Calculated properties

At the HISS level, an O vacancy with added H near the interface of amorphous HfO2 on amorphous Al2O3 (0.9 Å into the amorphous Al2O3 from interface 1) (remark: one site in one model; a metastable level in HSE06; the passivant doesn't stay bonded at the defect; a nearby site is lower; a lower state of another sort isn't counted; includes a wider rearrangement of the stack; its depth differs with its charge; the same calculation in HSE06 missed its lab check) shows a (+3/+2) charge transition level above the VBM of amorphous HfO2 of 4.59 eV.
At the HSE06 level, N_O defect near the interface between amorphous HfO2 and the amorphous In3GaZn2O8 beneath it (layer: amorphous In3GaZn2O8, distance from interface 1: 0.5 Å, bonded atoms: 1 Ga + 1 Hf + 1 Zn) (remark: one site in one model; a metastable level; the glass itself may hold the carrier; includes a wider rearrangement of the stack; not converged with the cell's size; this method missed its lab check) shows a (+2/+1) charge transition level above the VBM of amorphous HfO2 of 1.94 eV and an E_C − E_t (+2/+1, a-HfO2) of 3.62 eV.
According to TASK, N on O's site near the interface of amorphous HfO2 on amorphous SiO2 (1.3 Å into the amorphous HfO2 from interface 1, at a site bonded to 3 Hf) (remark: one site in one model; a metastable level in HSE06; includes a wider rearrangement of the stack; not converged with the cell's size; the same calculation in HSE06 missed its lab check) has a (+2/+1) charge transition level above the VBM of amorphous HfO2 of 1.92 eV and a (+1/0) charge transition level above the VBM of amorphous HfO2 of 1.00 eV.
According to HSE06, a silicon monovacancy near the interface of HfO2 with the (001) face of silicon (8.5 Å into the Si from interface 2, the lower (001) face of Si against HfO2, at a site bonded to 4 Si) (remark: one site in one model; a nearby site is lower; a lower state of another sort isn't counted; this method missed its lab check) has a (-1/-2) charge transition level above the VBM of amorphous HfO2 of 3.84 eV and an E_C − E_t (-1/-2, a-HfO2) of 1.72 eV.
According to HSE06, H_i near HfO2/In-terminated InP(001) (4.5 Å into the InP from interface 2, the lower cation-terminated (001) face of InP against HfO2, bonded to 1 H at charge +1, bonded to 1 In at charge -1) (remark: one site in one model; one charge is only metastable; the defect moves or rebonds away from this site; its depth differs with its charge; this method missed its lab check) has a (+1/-1) charge transition level above the VBM of amorphous HfO2 of 3.60 eV and an E_C − E_t (+1/-1, a-HfO2) of 1.96 eV.
According to HSE06+D3(BJ), substitutional S on the O site near the interface of amorphous HfO2 on monolayer MoS2 (within a-HfO2, 5.5 Å beyond interface 2, first shell of 3 Hf) (remark: one site in one model; a metastable level; not converged with the cell's size; its depth differs with its charge; this method missed its lab check) has a (+3/+2) charge transition level above the VBM of amorphous HfO2 of 1.62 eV and an E_C − E_t (+3/+2, a-HfO2) of 3.94 eV.